[DFT-PBEsol] AuAl [P21/m] (remark: not checked against measurements): specific Sharvin conductance, (001) plane = 0.627 ×10¹⁵ S/m², specific Sharvin conductance, (100) plane = 0.425 ×10¹⁵ S/m², specific Sharvin conductance, (010) plane = 0.494 ×10¹⁵ S/m², specific Sharvin conductance, (110) plane = 0.504 ×10¹⁵ S/m², specific Sharvin conductance, (101) plane = 0.556 ×10¹⁵ S/m², specific Sharvin conductance, (011) plane = 0.547 ×10¹⁵ S/m²
[DFT-r2SCAN] LaPtGa [Pnma], r2SCAN structure, axes b < a < c: specific Sharvin conductance, (111) plane = 0.343 ×10¹⁵ S/m²
[DFT-PBEsol] orthorhombic copper(II) selenide, r²SCAN geometry, a < b < c setting: specific Sharvin conductance, (111) plane = 0.378 ×10¹⁵ S/m²
[r²SCAN + spin-orbit coupling] CdZr [P4/nmm], r²SCAN geometry: specific Sharvin conductance, (001) plane = 0.363 ×10¹⁵ S/m², specific Sharvin conductance, (100) plane = 0.593 ×10¹⁵ S/m², specific Sharvin conductance, (110) plane = 0.630 ×10¹⁵ S/m², specific Sharvin conductance, (101) plane = 0.584 ×10¹⁵ S/m², specific Sharvin conductance, (111) plane = 0.626 ×10¹⁵ S/m²
[DFT-PBEsol] Al2Zn2Ca [I4/mmm], r²SCAN geometry: specific Sharvin conductance, (001) plane = 0.586 ×10¹⁵ S/m², specific Sharvin conductance, (100) plane = 0.640 ×10¹⁵ S/m², specific Sharvin conductance, (110) plane = 0.647 ×10¹⁵ S/m², specific Sharvin conductance, (101) plane = 0.666 ×10¹⁵ S/m², specific Sharvin conductance, (111) plane = 0.654 ×10¹⁵ S/m²
[DFT-PBEsol] Sn2GaNb5 [I4/mcm], r²SCAN geometry: specific Sharvin conductance, (001) plane = 0.407 ×10¹⁵ S/m², specific Sharvin conductance, (100) plane = 0.282 ×10¹⁵ S/m², specific Sharvin conductance, (110) plane = 0.284 ×10¹⁵ S/m², specific Sharvin conductance, (101) plane = 0.403 ×10¹⁵ S/m², specific Sharvin conductance, (111) plane = 0.391 ×10¹⁵ S/m²
[DFT-HSE06] AgBa [Pnma], relaxed using the r2SCAN functional, b the shortest axis and a the longest: specific Sharvin conductance, (001) plane = 0.248 ×10¹⁵ S/m², specific Sharvin conductance, (100) plane = 0.248 ×10¹⁵ S/m², specific Sharvin conductance, (010) plane = 0.284 ×10¹⁵ S/m², specific Sharvin conductance, (110) plane = 0.291 ×10¹⁵ S/m², specific Sharvin conductance, (101) plane = 0.255 ×10¹⁵ S/m², specific Sharvin conductance, (011) plane = 0.280 ×10¹⁵ S/m²
[RPBE] SrNi3Ge2 [P63/mmc] (remark: not checked against measurements): specific Sharvin conductance, (0001) plane = 0.157 ×10¹⁵ S/m², specific Sharvin conductance, (10-10) plane = 0.707 ×10¹⁵ S/m², specific Sharvin conductance, (11-20) plane = 0.687 ×10¹⁵ S/m², specific Sharvin conductance, (10-11) plane = 0.688 ×10¹⁵ S/m², mean ballistic G/A, averaged over all planes = 0.561 ×10¹⁵ S/m²
[LAK] NiSbS [P213], r2SCAN structure: specific Sharvin conductance, (001) plane = 0.250 ×10¹⁵ S/m², specific Sharvin conductance, (110) plane = 0.240 ×10¹⁵ S/m², specific Sharvin conductance, (111) plane = 0.239 ×10¹⁵ S/m²
[DFT-HSE06] Zr5Sn3 [P63/mcm], r2SCAN structure: specific Sharvin conductance, (0001) plane = 0.291 ×10¹⁵ S/m², specific Sharvin conductance, (10-10) plane = 0.206 ×10¹⁵ S/m², specific Sharvin conductance, (11-20) plane = 0.210 ×10¹⁵ S/m², specific Sharvin conductance, (10-11) plane = 0.271 ×10¹⁵ S/m²
[LAK] VNbP [Pnma], r2SCAN-optimized geometry with lattice parameters b < a < c: specific Sharvin conductance, (111) plane = 0.638 ×10¹⁵ S/m²
[RPBE] Rh3LuB2 [P6/mmm] (remark: not checked against measurements): specific Sharvin conductance, (0001) plane = 0.960 ×10¹⁵ S/m², specific Sharvin conductance, (10-10) plane = 0.308 ×10¹⁵ S/m², specific Sharvin conductance, (11-20) plane = 0.313 ×10¹⁵ S/m², specific Sharvin conductance, (10-11) plane = 0.817 ×10¹⁵ S/m², mean ballistic G/A, averaged over all planes = 0.581 ×10¹⁵ S/m²
[DFT-HSE06] Al3La2Ge4 [Cmce], r2SCAN-relaxed structure, a < c < b: specific Sharvin conductance, (001) plane = 0.225 ×10¹⁵ S/m², specific Sharvin conductance, (100) plane = 0.330 ×10¹⁵ S/m², specific Sharvin conductance, (010) plane = 0.162 ×10¹⁵ S/m², specific Sharvin conductance, (110) plane = 0.319 ×10¹⁵ S/m², specific Sharvin conductance, (101) plane = 0.318 ×10¹⁵ S/m², specific Sharvin conductance, (011) plane = 0.208 ×10¹⁵ S/m²
[DFT-HSE06] Ti2AlN [P63/mmc] (remark: not checked against measurements): specific Sharvin conductance, (0001) plane = 0.472 ×10¹⁵ S/m², specific Sharvin conductance, (10-10) plane = 0.508 ×10¹⁵ S/m², specific Sharvin conductance, (11-20) plane = 0.509 ×10¹⁵ S/m², specific Sharvin conductance, (10-11) plane = 0.521 ×10¹⁵ S/m², mean ballistic G/A, averaged over all planes = 0.529 ×10¹⁵ S/m²
[DFT-PBEsol] Heusler Ga2IrLi, r²SCAN geometry: specific Sharvin conductance, (001) plane = 0.941 ×10¹⁵ S/m², specific Sharvin conductance, (110) plane = 0.914 ×10¹⁵ S/m², specific Sharvin conductance, (111) plane = 0.920 ×10¹⁵ S/m²
[DFT-r2SCAN] NiMg2La [Cmcm], r2SCAN-relaxed structure, a < c < b: specific Sharvin conductance, (001) plane = 0.356 ×10¹⁵ S/m², specific Sharvin conductance, (100) plane = 0.490 ×10¹⁵ S/m², specific Sharvin conductance, (010) plane = 0.251 ×10¹⁵ S/m², specific Sharvin conductance, (110) plane = 0.464 ×10¹⁵ S/m², specific Sharvin conductance, (101) plane = 0.468 ×10¹⁵ S/m², specific Sharvin conductance, (011) plane = 0.327 ×10¹⁵ S/m²
[r²SCAN + spin-orbit coupling] Pd2CaP2 [I4/mmm], r²SCAN geometry: specific Sharvin conductance, (001) plane = 0.655 ×10¹⁵ S/m², specific Sharvin conductance, (100) plane = 0.485 ×10¹⁵ S/m², specific Sharvin conductance, (110) plane = 0.497 ×10¹⁵ S/m², specific Sharvin conductance, (101) plane = 0.532 ×10¹⁵ S/m², specific Sharvin conductance, (111) plane = 0.512 ×10¹⁵ S/m²
[DFT-r2SCAN] Pd13Tl9 [P-3m1], r2SCAN structure: specific Sharvin conductance, (0001) plane = 0.303 ×10¹⁵ S/m², specific Sharvin conductance, (10-10) plane = 0.290 ×10¹⁵ S/m², specific Sharvin conductance, (11-20) plane = 0.287 ×10¹⁵ S/m², specific Sharvin conductance, (10-11) plane = 0.304 ×10¹⁵ S/m²
[DFT-PBEsol] MgCu2-type CaAl2 (remark: not checked against measurements): specific Sharvin conductance, (001) plane = 0.667 ×10¹⁵ S/m², specific Sharvin conductance, (110) plane = 0.663 ×10¹⁵ S/m², specific Sharvin conductance, (111) plane = 0.617 ×10¹⁵ S/m², mean ballistic G/A, averaged over all planes = 0.660 ×10¹⁵ S/m²
[LAK] CaPb [P4/mmm], r2SCAN structure (remark: the lattice has imaginary phonons at 295 K in one or more functionals): specific Sharvin conductance, (001) plane = 0.230 ×10¹⁵ S/m², specific Sharvin conductance, (100) plane = 0.543 ×10¹⁵ S/m², specific Sharvin conductance, (110) plane = 0.636 ×10¹⁵ S/m², specific Sharvin conductance, (101) plane = 0.485 ×10¹⁵ S/m², specific Sharvin conductance, (111) plane = 0.594 ×10¹⁵ S/m²
[DFT-PBEsol] Pd2Ta [Immm], r²SCAN geometry, a < b < c setting: specific Sharvin conductance, (001) plane = 0.493 ×10¹⁵ S/m², specific Sharvin conductance, (100) plane = 0.943 ×10¹⁵ S/m², specific Sharvin conductance, (010) plane = 0.901 ×10¹⁵ S/m², specific Sharvin conductance, (110) plane = 0.923 ×10¹⁵ S/m², specific Sharvin conductance, (101) plane = 0.925 ×10¹⁵ S/m², specific Sharvin conductance, (011) plane = 0.844 ×10¹⁵ S/m²
[DFT-HSE06] Cu5Cs2Se4 [Cmcm], r2SCAN-relaxed structure, a < c < b: specific Sharvin conductance, (001) plane = 0.0304 ×10¹⁵ S/m², specific Sharvin conductance, (100) plane = 0.245 ×10¹⁵ S/m², specific Sharvin conductance, (010) plane = 0.0124 ×10¹⁵ S/m², specific Sharvin conductance, (110) plane = 0.241 ×10¹⁵ S/m², specific Sharvin conductance, (101) plane = 0.236 ×10¹⁵ S/m², specific Sharvin conductance, (011) plane = 0.0267 ×10¹⁵ S/m²
[DFT-r2SCAN] NaCl-type scandium antimonide, r²SCAN geometry (remark: without dispersion, so weakly bound layers or chains may lie too far apart): specific Sharvin conductance, (001) plane = 0.147 ×10¹⁵ S/m², specific Sharvin conductance, (110) plane = 0.150 ×10¹⁵ S/m², specific Sharvin conductance, (111) plane = 0.153 ×10¹⁵ S/m²
[r²SCAN + spin-orbit coupling] L12 Rh3V, r²SCAN geometry: specific Sharvin conductance, (001) plane = 0.836 ×10¹⁵ S/m², specific Sharvin conductance, (110) plane = 0.778 ×10¹⁵ S/m², specific Sharvin conductance, (111) plane = 0.796 ×10¹⁵ S/m²